Calculated properties

Crystal & Symmetry & System & Functional & Remark & Result \\
\hline
Pt$_2$CoRh$_6$ & C2/m & (100) surface, 16.2 Å thick & r²SCAN & - & electronic DOS in a window of about ±0.2 eV centered on the Fermi energy 1.254 states/eV per atom; electron spin polarization in an energy window around E$_F$ 0.53 %; maximum local spin moment 2.348 Bohr magnetons \\
LiKS & P4/nmm & (100) surface, 8.5 Å thick & r2SCAN+rVV10 & doubtful: it includes the strain energy of another functional's geometry & surface energy per unit area 0.56 J m⁻² \\
Pt$_5$S$_4$Se$_3$Te$_3$ & P3m1 & - & r2SCAN+D3(BJ) & - & unit cell dimension a 3.758 Å; unit-cell edge length c 25.72 Å \\
HgCdGeSiP$_4$ & I-4 & - & HSE & - & theoretical density 5.129 g/cm^3; ⟨d$_{NN}$⟩ 2.340 Å; unit cell dimension a 5.706 Å; unit-cell edge length c 10.69 Å; average nearest-neighbor distance around Cd (CN = 4) 2.564 Å; average nearest-neighbor distance around Hg (CN = 4) 2.557 Å \\
PbNa$_2$I$_4$ & Cmmm & tin atom occupying a lead lattice site (Sn$_{\mathrm{Pb}}$), doped with 12.5% tin & r²SCAN & - & calculated maximum bandgap in the neighbourhood of the Fermi energy 2.884 eV; calculated electronic gap between occupied and empty levels 2.884 eV \\
GaCr$_6$Ge & Pm-3 & zinc atom occupying a gallium lattice site (Zn$_{\mathrm{Ga}}$), 1-in-4 replacement & r²SCAN & - & substitution energy 0.80 eV \\
MoTiNb$_2$C$_4$ & I-4m2 & hafnium atom occupying a molybdenum lattice site (Hf$_{\mathrm{Mo}}$), 1-in-4 replacement & WC & - & electronic DOS in a window of about ±0.4 eV centered on the Fermi energy 0.385 states/eV per atom \\
Ta$_2$NiS$_6$ & C2/m & two-dimensional structure, 1 ML & r2SCAN+D3(BJ) & - & ⟨d$_{NN}$⟩ 2.319 Å; thickness t measured between outermost atomic centres 3.526 Å; unit cell dimension a 3.278 Å; unit cell dimension b 17.64 Å \\
Hf4GePN2 & P-6m2 & (11-20) surface, 4.9 Å film & HSE & - & electronic DOS in a window of about ±0.2 eV centered on the Fermi energy 0.258 states/eV per atom \\
Zn$_3$Ni$_7$ & C2/m & (010) surface, 5.4 Å thick & r²SCAN & doubtful & surface energy per unit area 2.09 J m⁻² \\
TaMo7Ga4C4 & P-6m2 & middle pair & HSE12s & - & electronic DOS in a window of about ±0.4 eV centered on the Fermi energy 0.460 states/eV per atom \\
BiCa$_2$As & P4/mmm & neutral bismuth-on-arsenic antisite defect (Bi$_{\mathrm{As}}$), 32 atoms per supercell & GGA-PBEsol & - & electronic DOS in a window of about ±0.4 eV centered on the Fermi energy 0.389 states/eV per atom \\